Computed values

[HSE06 hybrid DFT] bixbyite In2O3 [Ia-3], Ge on In's site next to N on O's site, in its lowest form at each charge (remark: the supercell may bias an open shell's anisotropy; its two charges lie on unlike sites or axes; not checked against measurements): (+3/0) charge transition level above the VBM at -1.5% hydrostatic volume change = 1.486 eV, (+3/0) charge transition level above the VBM at +1.5% hydrostatic volume change = 1.627 eV, ε(+3/0) − E_VBM at -2% (001) biaxial strain, lowest-energy orientation = 1.505 eV, ε(+3/0) − E_VBM at +2% (001) biaxial strain, lowest-energy orientation = 1.672 eV, Fermi level above E_V at which the stable charge state changes between +3 and 0, for the lowest-energy defect orientation at -1% strain under uniaxial stress along [110] = 1.554 eV, Fermi level above E_V at which the stable charge state changes between +3 and 0, for the lowest-energy defect orientation at +1% strain under uniaxial stress along [110] = 1.585 eV
[HSE06 hybrid DFT] theta-Al2O3 [C2/m], Hf at the Al position neighboring Hf at the Al position, in its lowest form at each charge (remark: the pair may not be bound; the supercell may bias an open shell's anisotropy; its two charges lie on unlike sites or axes; not checked against measurements): (+2/+1) charge transition level above the VBM at -1.5% hydrostatic volume change = 4.749 eV, (+2/+1) charge transition level above the VBM at +1.5% hydrostatic volume change = 4.730 eV, (+2/+1) charge transition level above the VBM at -2% biaxial strain in the (001) plane = 4.601 eV, (+2/+1) charge transition level above the VBM at +2% biaxial strain in the (001) plane = 4.864 eV, (+2/+1) charge transition level above the VBM at -1% strain under uniaxial stress along [100] = 4.743 eV, (+2/+1) charge transition level above the VBM at +1% strain under uniaxial stress along [100] = 4.735 eV
[HSE06 hybrid DFT] monoclinic HfO2, Sc at the Hf position neighboring Y at the Hf position, in its lowest form at each charge (remark: the pair may not be bound; its two charges lie on unlike sites or axes; not checked against measurements): (0/-2) charge transition level above the VBM at -1.5% hydrostatic volume change = 1.187 eV, (0/-2) charge transition level above the VBM at +1.5% hydrostatic volume change = 1.176 eV, (0/-2) charge transition level above the VBM at -2% biaxial strain in the (001) plane = 1.291 eV, (0/-2) charge transition level above the VBM at +2% biaxial strain in the (001) plane = 1.136 eV, (0/-2) charge transition level above the VBM at -1% strain under uniaxial stress along [100] = 1.204 eV, (0/-2) charge transition level above the VBM at +1% strain under uniaxial stress along [100] = 1.153 eV
[HSE06 hybrid DFT] Si, substitutional Sn neighboring substitutional Te, in its lowest form at each charge: (+2/+1) charge transition level above the VBM at -1.5% hydrostatic volume change = 0.744 eV, (+2/+1) charge transition level above the VBM at +1.5% hydrostatic volume change = 0.769 eV, ε(+2/+1) − E_VBM at -2% (001) biaxial strain, lowest-energy orientation = 0.610 eV, ε(+2/+1) − E_VBM at +2% (001) biaxial strain, lowest-energy orientation = 0.571 eV, Fermi level above E_V at which the stable charge state changes between +2 and +1, for the lowest-energy defect orientation at -1% strain under uniaxial stress along [110] = 0.663 eV, Fermi level above E_V at which the stable charge state changes between +2 and +1, for the lowest-energy defect orientation at +1% strain under uniaxial stress along [110] = 0.699 eV
[HSE06 hybrid DFT] ZnO, S at the O position neighboring a Zn monovacancy, in its lowest form at each charge (remark: not checked against measurements): (0/-2) charge transition level above the VBM at -1.5% hydrostatic volume change = 1.728 eV, (0/-2) charge transition level above the VBM at +1.5% hydrostatic volume change = 1.689 eV, (0/-2) charge transition level above the VBM at -2% biaxial strain in the (001) plane = 1.701 eV, (0/-2) charge transition level above the VBM at +2% biaxial strain in the (001) plane = 1.716 eV, Fermi level above E_V at which the stable charge state changes between 0 and -2, for the lowest-energy defect orientation at -1% strain under uniaxial stress along [100] = 1.692 eV, Fermi level above E_V at which the stable charge state changes between 0 and -2, for the lowest-energy defect orientation at +1% strain under uniaxial stress along [100] = 1.699 eV
[HSE06 hybrid DFT] cubic Y2O3 [Ia-3], F on O's site next to Hf on Y's site, in its lowest form at each charge (remark: the supercell may bias an open shell's anisotropy; not checked against measurements): (0/-1) charge transition level above the VBM at -1.5% hydrostatic volume change = 5.484 eV, (0/-1) charge transition level above the VBM at +1.5% hydrostatic volume change = 5.328 eV, ε(0/-1) − E_VBM at -2% (001) biaxial strain, lowest-energy orientation = 5.476 eV, ε(0/-1) − E_VBM at +2% (001) biaxial strain, lowest-energy orientation = 5.244 eV, Fermi level above E_V at which the stable charge state changes between 0 and -1, for the lowest-energy defect orientation at -1% strain under uniaxial stress along [110] = 5.403 eV, Fermi level above E_V at which the stable charge state changes between 0 and -1, for the lowest-energy defect orientation at +1% strain under uniaxial stress along [110] = 5.356 eV
[HSE06 hybrid DFT] ZrHfO4 [Pc], F at the O position neighboring Sc at the Hf position, an ordered alloy, in its lowest form at each charge (remark: the supercell may bias an open shell's anisotropy; not checked against measurements): (0/-1) charge transition level above the VBM at -1.5% hydrostatic volume change = 5.533 eV, (0/-1) charge transition level above the VBM at +1.5% hydrostatic volume change = 5.430 eV, (0/-1) charge transition level above the VBM at +2% biaxial strain in the (001) plane = 5.419 eV, (0/-1) charge transition level above the VBM at -1% strain under uniaxial stress along [100] = 5.451 eV, (0/-1) charge transition level above the VBM at +1% strain under uniaxial stress along [100] = 5.501 eV
[HSE06 hybrid DFT] β-Ga2O3, Ca at the Ga position neighboring Hf at the Ga position, in its lowest form at each charge (remark: the supercell may bias an open shell's anisotropy; not checked against measurements): (+1/0) charge transition level above the VBM at -1.5% hydrostatic volume change = 0.502 eV, (+1/0) charge transition level above the VBM at +1.5% hydrostatic volume change = 0.514 eV, (+1/0) charge transition level above the VBM at +2% biaxial strain in the (001) plane = 0.409 eV, (+1/0) charge transition level above the VBM at -1% strain under uniaxial stress along [100] = 0.499 eV, (+1/0) charge transition level above the VBM at +1% strain under uniaxial stress along [100] = 0.496 eV